Simulation summary

1. a-InGaZnO4 (low density, 5.53 g/cc), O atom (bonded to 1 In, 1 Ga and 1 Zn; 2.84 Å from the defect) at interstitial H (charge -1; as H on metal; nearest metals In at 1.8 Å, In at 2.0 Å, In at 3.3 Å, Zn at 3.4 Å and Ga at 3.4 Å): r2SCAN meta-GGA (remark: such values missed their lab check; a learned potential made the glass; usually not the lowest form at this charge) ¹⁷O quadrupolar coupling constant C_Q 4.61 MHz, ηQ 0.48